Calculated properties

Cr<sub>3</sub>TiSe<sub>6</sub> [R3, rhombohedral] by rev-vdW-DF2+U (remark: doubtful) => magnetic moment 0.2 μ_B/atom
Ir5Co3Al8 [Amm2], -1% biaxial strain in the (100) plane by LDA => cell length a 2.957 Å, length of lattice vector b 5.783 Å, lattice parameter c 23.00 Å, density 11.43 g/cm³, mean NN distance 2.489 Å, shortest bond length from Co to its first coordination sphere 2.425 Å
ReMoS<sub>2</sub>Se<sub>2</sub> [P-6m2, hexagonal], biaxial ε<sub>∥</sub> = +1.5%, (0001) plane by r²SCAN+rVV10 => electronic DOS in a window of about ±0.2 eV centered on the Fermi energy 0.591 states/eV per atom
gamma′-trinickel aluminide [Pm-3m, cubic] by SevenNet-l3i5 (machine-learned potential) => ΔH<sub>f</sub> -0.5 eV per atom; vs measured: formation enthalpy = -0.3967 eV/atom
Ag<sub>3</sub>Eu [Fm-3m, cubic] by GGA-PBEsol => ΔH<sub>f</sub> -0.1 eV per atom
YLuSi2O7 [C2] by r²SCAN => mean bond length between the Lu site and its 6 nearest neighbours 2.229 Å
Ba4NbV6O16 [I-43m] by PBE+U => calculated gap between occupied and unoccupied bands at the sampled k-points (may overestimate the band gap, reported as 0 below 0.1 eV) 0.00 eV
Bi2Br3I3, sheet, +1.2% uniaxial strain in its plane, at right angles to a shortest lattice vector by HSE06@PBE => calculated E<sub>g</sub> 3.4 eV